DFT results

NiFe3P4 (space group Pm, No. 6) by PBE → V/N 11.5 Å³/atom
In2SrBaO5 (space group Cc, No. 9), +1.5% [100] uniaxial strain by PBE → V/N 16.9 Å³/atom